| compound | measured | functional | remark | ΔE_f [eV per atom] |
|---|---|---|---|---|
| beta-Ge3N4 | Ge3N4 (phase not stated): formation enthalpy -15.1 kcal/mol (298 K) | RPBE | doubtful: it includes the strain energy of another functional's geometry | 0.18 |